A surface Cu atom (bonded to H and 9 Cu, and to Sb of the adsorbate; 0.1 Å above the adsorbate-free surface's top heavy atom; one of 2 alike) beside reacted SbH3 (split into H2Sb (on Cu) and H (on Cu)) on uncovered (111) face of copper (areal coverage of 1.14 per square nanometer) was studied in RPBE ΔSCF on r2SCAN+rVV10 geometries (remark: its lab check passed, but had no case like this; other products may be lower), where its Cu 2p3/2 BE (vs. EF, one-point calibration to experiment) equals 932.99 eV and its EB(Cu 2p3/2) − EB(substrate Cu 2p3/2) equals 0.18 eV.